We ran PBEsol on Hf4CN2 [Cmme] (biaxial ε∥ = -1.6%, (001) plane) and found that its d_max from C to its first coordination shell is 2.252 angstrom and its strain perpendicular to the (001) plane is 1.312 %.

When PbSi4CGe4 [Imm2] (biaxial ε∥ = +1%, (001) plane) is calculated with r2SCAN, the d_max from C to its first coordination shell is 2.091 angstrom and the strain perpendicular to the (001) plane is -0.881 %.

When ordered W0.75Mo0.25C [Imm2] (under uniaxial strain of +0.75% in the [100] direction) is calculated with PBEsol, the d_max from C to its first coordination shell is 2.194 angstrom and the ⟨ε⊥⟩ is -0.164 %.

We ran PBE on Ti4CN3 [Cmmm] and found that its d_max from C to its first coordination shell is 2.124 angstrom.